Q: What does DFT-r2SCAN give for Rh2In2Ga intermetallic in No. 71 (remark: metallic, and in good metals electrons carry most of the heat)?
A: The bulk over shear modulus is 2.45, the longitudinal sound speed is 4.67 km/s, the transverse sound speed is 2.40 km/s, the mean sound speed is 2.69 km/s, the Debye temperature is 308 K and the minimum lattice thermal conductivity is 0.78 W/(m K).

Q: What does DFT-r2SCAN give for ZrMn3 intermetallic in No. 166 (remark: metallic, and in good metals electrons carry most of the heat)?
A: The bulk over shear modulus is 1.15, the longitudinal sound speed is 5.10 km/s, the transverse sound speed is 3.24 km/s, the mean sound speed is 3.56 km/s, the Debye temperature is 420 K and the minimum lattice thermal conductivity is 1.0 W/(m K).

Task: estimate the DFT-r2SCAN result for KCo2Se2 in I4/mmm.
Answer: bulk over shear modulus 1.68, longitudinal sound speed 3.86 km/s, transverse sound speed 2.23 km/s, mean sound speed 2.47 km/s, Debye temperature 267 K and minimum lattice thermal conductivity 0.61 W/(m K)

Task: estimate the DFT-r2SCAN result for Sr3MoO6 (strontium molybdenum oxide) in No. 148.
Answer: bulk over shear modulus 2.71, longitudinal sound speed 5.66 km/s, transverse sound speed 2.82 km/s, mean sound speed 3.16 km/s, Debye temperature 374 K and minimum lattice thermal conductivity 0.99 W/(m K)